Crystal & Space group & Functional & Volume [Å³/atom] \\
\hline
Rb4Sn3GeSb2Bi2 & Cm & PET-OMat-S+D3(BJ) (machine-learned potential) & 38.1 \\